Calculated properties

Formula & Case & Functional & Remark & Ionisation energy (from the bulk band edge, mean of both faces) [eV] \\
\hline
free-standing (100) slab of nonpolar orthorhombic (Pbcn) Hf$_{0.5}$Zr$_{0.5}$O$_{2}$ with 6 cation layers & orientation referred to a 4.9 Å × 5.7 Å × 5.2 Å cell, cation planes alternately Hf and Zr, 1 surface O per 30 Å² on each face replaced with 2 F apiece & one-shot HSE06 on r2SCAN+rVV10 orbitals and geometries & this method missed its lab check; the k-mesh can miss a band edge & 9.44 \\